{"compound": "Si0.5Ge0.5(100)-(2×1) with one H per dimer atom", "system": "etch step (*Ge)Ge(OH)3 + H2O(g) → *GeH + Ge(OH)4(g) (H2O breaking the last Ge-Ge back bond; once the site has reacted with 2 H2O), lateral cell area of 1.22 nm²", "method": "r2SCAN+rVV10", "remark": "one random arrangement of the alloy", "difference in zero-point energy between the transition state and the adsorbed state (TS minus adsorbed) [eV]": -0.01, "ZPE correction to E_TS (referenced to separated reactants) [eV]": 0.10, "change in zero-point energy on adsorption, before reaction [eV]": 0.1, "ΔE_ZPE for the reaction, from isolated reactants to isolated products [eV]": -0.03}
{"compound": "2×1-reconstructed clean Si(001)", "system": "reaction SiH4(g) → SiH3* + H* (dissociative adsorption) at the two atoms of one dimer (bare Si and bare Si), 2.36 nm² slab cell", "method": "r2SCAN+rVV10", "ZPE shift of the forward reaction barrier, from the adsorbed state [eV]": -0.02, "zero-point vibrational energy (ZPVE) correction to the TS energy, relative to the separated reactants [eV]": 0.02, "zero-point vibrational contribution to ΔE_ads in the pre-reaction state [eV]": 0.04, "zero-point energy correction to the reaction energy from the separated reactants to the product [eV]": 0.06}
{"compound": "AlN(10-10) surface with one terminal Al-F bond per top-layer Al and one terminal N-H bond per top-layer N", "system": "etch step *AlF + *N + HF(g) + HF(g) → *AlF-F + *N-H + HF(g) (HF splitting its H-F bond over AlF and N, with a second HF as the proton's relay), periodic slab with a lateral area of 0.93 nm²", "method": "r2SCAN+rVV10", "remark": "the saddle covers only a later part of the step", "zero-point energy term ΔZPE in the reaction barrier from the adsorbed state [eV]": -0.05, "zero-point vibrational energy (ZPVE) contribution to the transition state energy relative to isolated reactants [eV]": 0.10}
{"compound": "otherwise hydrogen-terminated Si(001) 2x1 surface", "system": "reaction SiHCl3(g) → SiHCl2* + Cl* (dissociative adsorption; SiHCl2 goes to the Si atom and Cl to the Sb atom) at the two atoms of one dimer (bare Si and bare Sb), 2.36 nm² slab cell", "method": "r2SCAN+rVV10", "remark": "other bonds change too; the surface rearranged as it relaxed", "zero-point correction to the activation barrier, from the start of the path [eV]": -0.04, "zero-point vibrational energy (ZPVE) correction to the TS energy, relative to the separated reactants [eV]": -0.04, "zero-point energy correction to the reaction energy from the separated reactants to the product [eV]": 0.00}
{"compound": "α-cristobalite SiO2(101) slab terminated by 4.9 single Si–OH groups per nm² of surface", "system": "etch step (*O)2SiF2 + NH3(g) → (*O)SiF2(NH2) + *OH (NH3 breaking the Si-O back bond; once the site has reacted with 1 HF), periodic slab with a lateral area of 1.63 nm²", "method": "r2SCAN+rVV10", "zero-point energy term ΔZPE in the reaction barrier from the adsorbed state [eV]": -0.12, "zero-point vibrational energy (ZPVE) contribution to the transition state energy relative to isolated reactants [eV]": -0.02, "vibrational zero-point correction to ΔE_ads of the unreacted molecule [eV]": 0.1, "ZPE correction to the reaction energy (separated reactants → product) [eV]": 0.06}
{"compound": "Ge(110), with one H on each top Ge atom", "system": "etch step (*Ge)(*GeH)2GeH + HF(g) → (*Ge)(*GeH)2GeF + H2(g) (HF replacing H), 1.36 nm² cell", "method": "r2SCAN+rVV10", "zero-point energy term ΔZPE in the reaction barrier from the adsorbed state [eV]": -0.07, "zero-point vibrational energy (ZPVE) contribution to the transition state energy relative to isolated reactants [eV]": -0.05, "vibrational zero-point correction to ΔE_ads of the unreacted molecule [eV]": 0.02, "ZPE(separated products) − ZPE(separated reactants) [eV]": -0.12}
{"compound": "otherwise clean silicon (001)-2×1 surface with one phosphorus atom just beneath the site", "system": "reaction SiH2Cl* → SiH2* + Cl* (decomposition of an adsorbed fragment; the group's Cl moves to a surface Si atom that is three or more bonds from its site, and its Si atom bonds to a surface Si atom that is two bonds from its site) at the two atoms of one dimer (Si-SiH2Cl and Si-Cl), 2.36 nm² slab cell", "method": "r2SCAN+rVV10", "zero-point correction to the activation barrier [eV]": -0.02}
{"compound": "Pt(111) bearing 0.9 terrace F per nm²", "system": "etch step *Pt + *F → PtF(g) (the Pt is an adatom, and takes F from the terrace), lateral cell area of 1.07 nm²", "method": "r2SCAN+rVV10", "remark": "another form of the site takes a further ligand with no barrier; its electronic state is in doubt; the saddle may be that of another motion", "zero-point correction to the activation barrier [eV]": -0.01}
{"compound": "unpassivated TiN(100) surface", "system": "etch step *Ti + *NH2 + HF(g) → *Ti-F + NH3(g) (HF turning NH2 into NH3; once the site has reacted with 2 HF), lateral cell area of 1.16 nm²", "method": "r2SCAN+rVV10", "remark": "its electronic state is in doubt; the saddle covers only a later part of the step", "zero-point energy correction to the activation barrier, measured from the initial state of the path [eV]": -0.03, "ZPE correction to E_TS (referenced to separated reactants) [eV]": 0.12}
{"compound": "Al(111) with 3.6 F per nm² on its terrace", "system": "etch step *AlF2 + *F → AlF3(g) (the Al is an adatom, and takes F from the terrace), 1.10 nm² cell", "method": "r2SCAN+rVV10", "zero-point correction to the activation barrier [eV]": -0.02, "ΔZPE for the step to the separated products [eV]": 0.00}
{"compound": "H-covered InN(0001) surface", "system": "reaction GaCH3(g) + H* → GaH(CH3)* (insertion in a surface bond) at a surface In atom, 0.75 ML H coverage, 1.30 nm² surface cell", "method": "r2SCAN+rVV10", "ZPE shift of the forward reaction barrier, from the adsorbed state [eV]": -0.02, "zero-point vibrational energy (ZPVE) correction to the TS energy, relative to the separated reactants [eV]": 0.10, "zero-point vibrational contribution to ΔE_ads in the pre-reaction state [eV]": 0.12, "zero-point energy correction to the reaction energy from the separated reactants to the product [eV]": 0.10}
{"compound": "Si0.75Ge0.25(001)-(2×1) with H background coverage around the reaction site", "system": "reaction Si2H6(g) → SiH3* + SiH3* (dissociative adsorption) at the two atoms of one dimer (bare Si and bare Si), 2.41 nm² slab cell", "method": "r2SCAN+rVV10", "remark": "one random arrangement of the alloy", "ZPE shift of the forward reaction barrier, from the adsorbed state [eV]": 0.00, "zero-point vibrational energy (ZPVE) correction to the TS energy, relative to the separated reactants [eV]": 0.03, "zero-point vibrational contribution to ΔE_ads in the pre-reaction state [eV]": 0.03, "zero-point energy correction to the reaction energy from the separated reactants to the product [eV]": 0.04}
{"compound": "bare anatase TiO2(101)", "system": "etch step SOCl2(g) → Cl (on 1 Ti) + SOCl (on 1 O and 1 Ti) (SOCl2 breaking its S-Cl bond), 1.16 nm² cell", "method": "r2SCAN+rVV10", "zero-point energy term ΔZPE in the reaction barrier from the adsorbed state [eV]": -0.02, "zero-point vibrational energy (ZPVE) contribution to the transition state energy relative to isolated reactants [eV]": 0.01, "vibrational zero-point correction to ΔE_ads of the unreacted molecule [eV]": 0.03, "ZPE correction to the reaction energy (separated reactants → product) [eV]": 0.03}
{"compound": "H-terminated Si(001)-(2×1) with one subsurface C atom directly below the reaction site", "system": "reaction BH3(g) + H* → BH2* + H2(g) (exchange with a surface group; the two bonds swap partners) at a surface Si atom, 2.36 nm² slab cell", "method": "r2SCAN+rVV10", "remark": "the saddle covers only a later part of the step; the saddle may be that of another motion", "zero-point correction to the activation barrier, from the start of the path [eV]": -0.14, "zero-point vibrational energy (ZPVE) correction to the TS energy, relative to the separated reactants [eV]": -0.04}
{"compound": "Nb(110) bearing 4.9 terrace Cl per nm²", "system": "etch step *NbOCl + *Cl → NbOCl2(g) (the Nb is an adatom, and takes Cl from the terrace), lateral cell area of 1.23 nm²", "method": "r2SCAN+rVV10", "remark": "the saddle may be that of another motion", "zero-point correction to the activation barrier [eV]": -0.02}
{"compound": "hydroxylated α-Al2O3(0001), with 15.3 bridging OH per nm²", "system": "reaction O-AlMe(OiPr)* + H2O → O-Al(OH)(OiPr)* + CH4 (co-reactant's ligand exchange; following O-H* + AlMe2(OiPr) → O-AlMe(OiPr)* + CH4; the grafted Al is bonded to one O and one OH of the surface), 1.37 nm² cell", "method": "r2SCAN+rVV10", "ZPE shift of the forward reaction barrier, from the adsorbed state [eV]": -0.11, "zero-point vibrational energy (ZPVE) correction to the TS energy, relative to the separated reactants [eV]": 0.01, "zero-point vibrational contribution to ΔE_ads in the pre-reaction state [eV]": 0.12, "change in zero-point energy from the separated reactants to the separated products [eV]": 0.05}